Simulation summary

Within r²SCAN+rVV10, an unsupported 8-cation-layer ZrO2 (112) slab cleaved from the tetragonal P42/nmc phase (indexing cell 3.6 Å × 3.6 Å × 5.2 Å, HCl uptake of 1 per 37 Å² per side) (remark: not checked against measurements; it may have no barrier to the lower form; sensitive to the arrangement of H; only metastable) is found to have an average bond distance in metal layer 7 counting from the face with the higher vacuum energy of 2.116 Å and an average bond distance in metal layer 8 counting from the face with the higher vacuum energy of 2.129 Å.